Within HSE06 on r2SCAN geometries, an O atom (bonded to 2 Ga and 1 Zn at 1.80 to 1.99 Å) in amorphous multicomponent oxide with In, Ga and Zn cations in a mole ratio of 1:4:1 (quenched structure 1, no defects) (remark: such values missed their lab check; a learned potential made the glass) is found to have a ¹⁷O NMR quadrupolar coupling parameter C_Q of 4.93 MHz. V_O in TiN(001)/a-SiO₂/TiN(001) with 1.7×10¹⁴ cm⁻² extra O (1.9 angstrom from the electrode's outer atomic plane at interface no. 2, bonding partners 1 Si and 1 Ti, 8.6×10¹³ per square centimetre) was studied in r2SCAN (remark: one site in one model; not checked against measurements), where its defect formation energy for electrons exchanged with the electrode Fermi level, with respect to O₂ molecules equals 5.19 eV, its gettering energy of this site's O into the electrode on an inner N site, the N moving towards the interface or into it (negative if exothermic) equals 3.31 eV, its energy change on transferring O from this site to a pre-existing N vacancy in the gate metal (negative if favorable) equals 0.50 eV and its energy cost of taking O from this site to the nearer interface (negative = energy gain) equals 0.90 eV. Within rev-vdW-DF2, the reaction Mo(PhMe)2* → Mo(PhMe)* + PhMe* on Mo(110) (remark: this method puts whole depositions too far uphill) is found to have an energy of reaction with all species adsorbed separately of -3.32 eV. The reaction C3H7Si* → C3H7* + Si* at a full inhibitor layer of trichloro(propyl)silane (bound by Si(nPr)Cl3 → SiC3H7* + 3 Cl*; 1.3 per nm²) on clean W(110) (1.48 nm² supercell) was studied in transition-state theory on rev-vdW-DF2//r2SCAN+rVV10 (remark: r2SCAN+rVV10 missed its lab check on layers' densities and losses; the products may lie far above their lowest places), where its log10 of the reverse rate constant in s⁻¹ at 250 °C equals 11.3.